Simulation summary

amorphous Ga-Zn oxide (Ga:Zn = 1:5), Zn atom (bonded to 4 O; 3.39 Å from the defect) at interstitial H (charge -1; as a hydroxyl; nearest metals Zn at 2.5 Å, Zn at 2.5 Å, Zn at 2.6 Å, Zn at 2.6 Å and Zn at 3.1 Å) | r2SCAN (remark: not checked against measurements; a learned potential made the glass; metals trap two of the electrons, and in HSE06 such forms are almost never as stable as charge +1; includes a lasting rearrangement of the glass; without the cell's charged background, about 0.2 eV higher per unit of positive charge; with the core hole its sign may differ) | Zn 1s XPS binding energy shift (initial-state approximation) referenced to the mean of all Zn sites in the defect-free film 0.17 eV | Zn 1s binding energy shift in the initial-state approximation, relative to the same atom without the defect 0.15 eV